First-principles data

[HSE06] monoclinic AlYLi2Se2S2 (C2, no. 5): crystallographic density Dx = 3.058 g/cm3, mean nearest-neighbour (NN) spacing = 2.385 Å, lattice constant b = 5.830 Å, c-axis lattice parameter = 5.849 Å, conventional unit cell angle β = 116.4 deg, average Y-site bond length (4 nearest neighbors) = 2.681 Å